GeSc2SeTe3 (Imm2), (100) surface, 11.6 Å film | r2SCAN meta-GGA | ionization potential 4.91 eV